[PBEsol] layered hexagonal Ga0.75Sc0.25N doped with 12.5 cat% In, held flat, cell and ions relaxed to zero stress, single Ga30Sc12In6N48 SQS cell (remark: not checked against measurements): energy referenced to the wurtzite polymorph = 231.4 meV per formula unit